Compound; Symmetry; System; Method; Remark; Result
Si3Ge5; Pmm2; -0.75% biaxial strain in the (100) plane; PET-OMat-S (machine-learned potential); -; "energy relative to the unstrained cell 1.394 meV/atom; mean in-plane stress, positive in tension -1.286 GPa"
AlGaIn2O6; Cm; biaxially strained by +1.5% in the (001) plane; GGA-PBEsol; -; "energy relative to the unstrained cell 4.487 meV/atom; mean in-plane stress, positive in tension 4.174 GPa"
YNi2Si2; I4/mmm; +1.6% uniaxial strain along [100]; PET-OMat-S (machine-learned potential); -; "energy relative to the unstrained cell 2.159 meV/atom; uniaxial stress, positive in tension 2.919 GPa"
Cu3Ge; P-6m2; (0001) in-plane biaxial strain of +1.5%, no out-of-plane cell relaxation; PET-OMat-S (machine-learned potential); -; "energy relative to the unstrained cell 4.441 meV/atom; mean in-plane stress, positive in tension 3.467 GPa"
ZrVWC2; R3m; -1.2% biaxial strain in the (0001) plane; PET-OMat-S (machine-learned potential); -; "energy relative to the unstrained cell 4.605 meV/atom; mean in-plane stress, positive in tension -4.847 GPa"
CdZn3Se3Te; Cm; -3.6% uniaxial strain along [010]; MACE-MPA-0 (machine-learned potential); -; "energy relative to the unstrained cell 5.754 meV/atom; uniaxial stress, positive in tension -1.938 GPa"
LaO6Y3; R3; biaxially strained by +2.4% in the (0001) plane; PET-OMat-S (machine-learned potential); -; "energy relative to the unstrained cell 14.84 meV/atom; mean in-plane stress, positive in tension 6.465 GPa"
alpha-quartz SiO2; P3221; +3% biaxial strain in the (0001) plane; PET-OMat-S+D3(BJ) (machine-learned potential); -; "energy relative to the unstrained cell 6.509 meV/atom; mean in-plane stress, positive in tension 2.639 GPa"
Ba2O6TiZr; P4mm; biaxially strained by -2.4% in the (001) plane; GGA-PBE; -; "energy relative to the unstrained cell 12.02 meV/atom; mean in-plane stress, positive in tension -5.274 GPa"
PtRh2Ru3; P3m1; biaxially strained by -2% in the (0001) plane; LDA; doubtful; energy relative to the unstrained cell 23.65 meV/atom
beta-SSn; -; -1.6% [001] uniaxial strain; rev-vdW-DF2; -; "energy relative to the unstrained cell 1.314 meV/atom; uniaxial stress, positive in tension -1.058 GPa"
La4MnFe3Si4; P-4m2; +1.5% biaxial strain in the (110) plane; MACE-MPA-0 (machine-learned potential); -; "energy relative to the unstrained cell 3.087 meV/atom; mean in-plane stress, positive in tension 1.601 GPa"